We ran HSE on one Cl atom replacing one O atom in a-InGaZnO4 cooled at a rate of 270 K ps⁻¹ (O site originally coordinated by three Zn at 1.89, 1.95 and 2.10 Å and one In at 2.17 Å) (remark: a learned potential made the glass; not checked against measurements; one site in one model; includes a lasting rearrangement of the glass) and found that its reaction energy of filling the O vacancy (negative if favourable) (from ½Cl2, charge 0 when empty and +1 when filled, Fermi level at the conduction band minimum) is -2.44 eV and its reaction energy of filling the O vacancy (negative if favourable) (from ½Cl2, charge +2 when empty and +1 when filled, Fermi level at the conduction band minimum) is -3.05 eV.